Computed values

At the r2SCAN with HSE06 band edges level, N_Si in monoclinic Ti2Pt2SnSi (Pm, no. 6) (site 1a at 0.25 0 0.24) (remark: further charges may be stable) shows a luminescence band width at 300 K for capture of a hole by the defect with charge -2 of 0.18 eV.

According to DFT (r2SCAN), the rhombohedral Hf3TaC4(01-12) surface (R-3m, no. 166) (terminated by half a plane of C, with half a plane of Hf, half a plane of C and HfTa beneath) has a vacuum work function of 4.63 eV.

At the DFT (r2SCAN) level, a substitutionally disordered alloy of Y0.5Sr0.5B6 (Pm-3m, no. 221) shows a volume per atom of 10.1 A^3/atom.

At the DFT (r2SCAN) level, the (100) surface of Ba2YAlO5 (P21/c) (ending in O over Ba, from the bulk band edges) shows a VBM depth below vacuum of 5.99 eV.

At the DFT (r2SCAN) level, the (001) surface of Sr2MgReO6 (C2/m) (ending in half a plane of Mg over O) shows an average surface stress (fxx + fyy)/2 (positive in tension) of -0.4 N/m.

According to hybrid DFT (HSE06), the (101) surface of BiCuW2O8 (P-1) (ending in O over O and O, from the bulk band edges) has an electron affinity χ of 3.90 eV.

At the hybrid DFT (HSE06) level, the (La_Al–Si_Al) defect complex in sapphire (aluminum(III) oxide) shows a metastable E(+/0) - E_VBM of 7.51 eV, a metastable E_CBM - E(+/0) of 0.60 eV, a metastable E(0/-) - E_VBM of 6.31 eV, a metastable E_CBM - E(0/-) of 1.80 eV, a metastable E(-/2-) - E_VBM of 7.62 eV and a metastable E_CBM - E(-/2-) of 0.49 eV.

At the r2SCAN+rVV10 level, a random alloy of Cu2GeTe1.467S1.533 (Imm2) shows an alloy mixing energy E_mix of 43.7 meV/atom, a regular-solution interaction parameter of 0.350 eV per shared site, a mass density of 5.51 g/cm3 and a V/V_Vegard − 1 of 0.1 %.